First-principles data

According to HSE06+D3(BJ), MgV2F6 [C2/m] (remark: not the ground state; doubtful) has a hole mass (harmonic mean over directions) of 6.483 m_e. In the lab, SrF2 (Fm-3m) shows a refractive index of 1.43 (single crystal, at 1064 nm). According to HSE06+BSE, hexagonal strontium fluoride [P-62m] has a refractive index at 589 nm with excitons of 1.613. At the WC level, tetragonal PbGe3 [P-4m2] shows a density of states within about 0.2 eV of the Fermi level of 0.121 states/eV per atom. According to DFT-LDA, HfTiNbSn [P4mm] has a density of states within about 0.2 eV of the Fermi level of 0.725 states/eV per atom and a mean Fermi velocity of 3.653 10⁵ m/s. At the HSE03 level, tetragonal SrIr2Si2 [I4/mmm] shows a calculated band gap of 0.00 eV. At the DFT (PBEsol) level, monoclinic BaHfAs2O8 [C2/m] (constrained to the BaHfP2O8 lattice) shows a lowest optical phonon at the zone centre (negative if imaginary) of -66.68 cm⁻¹, a mean electronic relative permittivity of 3.366 and a long-wavelength refractive index (mean over directions) of 1.835. According to DFT (r2SCAN), orthorhombic Mg2LaYZn4In2 [C222] has a density of states within about 0.4 eV of the Fermi level of 0.478 states/eV per atom, a highest zone-centre vibration of the computed cell of 263.6 cm⁻¹ and an energy of mixing from MgLaZn2In and MgYZn2In in the I-4m2 structure of 3.052 meV/atom. According to CHGNet 0.3.0 (machine-learned potential), trigonal diiron silicide [P-3m1] (remark: without LO-TO splitting) has a highest zone-center phonon of 272 cm-1. At the DFT (PBEsol) level, rhombohedral In2GaAl2P5 [R3m] shows an electron effective mass of 0.13 m_e. At the PBEsol+DMFT level, rhombohedral CoFe [R-3m] shows a largest lasting moment of a d shell in the paramagnet of 2.318 μB and a largest instantaneous moment of a d shell of 2.620 μB. According to WC, cubic ScMn5 [F-43m] (remark: not the ground state; doubtful: it includes the strain energy of another functional's geometry) has a formation energy of 0.59 eV/atom. According to DFT (PBEsol), hexagonal NaGaSn [P63/mmc] has a bulk modulus of 26 GPa. According to MACE-MPA-0 (machine-learned potential), orthorhombic Al2Sn2SeS3 [Fmm2] has a transverse speed of sound in a polycrystal of 2.153 km/s and an elastic Debye temperature of 245.2 K. According to Stillinger-Weber (force field), Cd5S4Te [P3m1] has an elastic constant C44 of 32.24 GPa, a Poisson's ratio (Hill average) of 0.250, a longitudinal speed of sound in a polycrystal of 4.506 km/s, a transverse speed of sound in a polycrystal of 2.600 km/s and an elastic Debye temperature of 288.4 K. At the WC level, hexagonal Ti2MoC2Si [P63mc] (remark: doubtful: it includes the strain energy of another functional's geometry) shows a formation energy of -0.74 eV/atom. At the DFT-LDA level, trigonal ordered AlAs0.25P0.75 [P3m1] (remark: without LO-TO splitting) shows a highest zone-center phonon of 460 cm-1.